Computed values

Formula; System; Method; Remark; Calculated doped-minus-undoped band gap difference using the host-like band edges [eV]
AlAs:Si (F-43m, N_Si = 6.8×10²⁰ cm⁻³, 3.12% of As sites); neutral dopants arranged periodically, fixed undoped r2SCAN cell, without spin-orbit interaction; HSE06 on r2SCAN geometries; this method missed its lab check; -0.143
AlAs:S (F-43m, N_S = 6.8×10²⁰ cm⁻³, 3.12% of As sites); neutral dopants arranged periodically, fixed undoped r2SCAN cell, without spin-orbit interaction; r2SCAN; the same calculation in HSE06 missed its lab check; 0.009